Formula, Space group, Case, Theory, Result
InGaZnO4, P2/m, "Ga on Zn's site next to Zn on Ga's site, Ga and Zn ordered in rows, charge +1, spin 1/2, about C1 symmetry, nucleus: In with 6 O at 2.15 to 2.21 Å, 4.68 Å from the atom with the most spin", PBEsol on HSE06 geometries, C_Q(¹¹⁵In) 138 MHz; Voronoi spin population of the atom 0.000 electrons
cubic In2O3, -, "manganese substitutional on indium (Mn_{In}), charge +1, spin 3/2, on the In site with 6 O at a mean 2.18 Å, about S6 symmetry, nucleus: In with 6 O at 2.12 to 2.28 Å, 3.31 Å from the atom with the most spin, mean of 6 alike", HSE, C_Q(¹¹⁵In) 154 MHz; EFG asymmetry (V_xx − V_yy)/V_zz 0.88; Voronoi spin population of the atom 0.006 electrons; net s-electron spin within the atom's projector augmented-wave sphere 0.004 electrons; PAW-sphere p spin population of the atom 0.003 electrons